r²SCAN+rVV10 run on free-standing (-101) slab of monoclinic (P21/c) HfO2 with 8 cation layers, per face and per 35 Å² cell: 1 O exchanged, each for 2 Cl (remark: not checked against measurements) finished: mean d(cation–Cl) for 1-coordinate Cl at the surface = 2.36 Å, mean net atomic charge from Bader analysis for surface chlorine bound to 1 cation = -0.62 e, average metal–chlorine bond distance for surface Cl bonded to 2 cations = 2.58 Å, avg. Bader charge of surface Cl (CN = 2) = -0.66 e, average metal–oxygen bond distance for surface O bonded to 3 cations = 2.08 Å, avg. Bader charge of surface O (CN = 3) = -1.29 e